First-principles data

Formula	Symmetry	Theory	net magnetization [Bohr magnetons per atom]
monoclinic Hf1 Se4 V1	Pc, no. 7	GGA-PBEsol	0.17